Computed values

bixbyite In2O3 (Ia-3), Mg on In's site, charge +1, spin 1, on the In site with 6 O at a mean 2.19 Å, about C1 symmetry, nucleus: In with 6 O at 2.13 to 2.20 Å, 2.2 Å from the atom with the most spin | HSE06 (remark: a lower, rearranged state exists; the isotropic part lacks core polarization) | isotropic ¹¹⁵In hyperfine coupling a -59.7 MHz | axial ¹¹⁵In hyperfine coupling b (A∥ = a + 2b) -1.48 MHz